Calculations on Rh3Pt5 (space group I4/mmm, no. 139) with HISS yield a density of states within about 0.4 eV of the Fermi level of 1.088 states/eV per atom.